First-principles data

We ran r2SCAN+rVV10 on polar orthorhombic Hf0.5Zr0.5O2 (space group 29) with a cation-site Ce fraction of 6.25% (clamped to the polar phase's (001) plane at 0% biaxial strain, in its own lowest orientation, one quasi-random Hf15Zr15Ce2O64 cell) and found that its mean Bader net atomic charge on cerium is 2.41 e, its mean Bader net atomic charge on hafnium is 2.73 e, its mean Bader net atomic charge on zirconium is 2.69 e and its mean Bader net atomic charge on oxygen is -1.35 e. We ran r2SCAN+rVV10 on polar orthorhombic HfO2 (space group 29) with a cation-site Ce fraction of 6.25% (clamped to the polar phase's (111) plane at +1% biaxial strain, in its own lowest orientation, one quasi-random Hf30Ce2O64 cell) and found that its mean Bader net atomic charge on cerium is 2.41 e, its mean Bader net atomic charge on hafnium is 2.73 e and its mean Bader net atomic charge on oxygen is -1.36 e.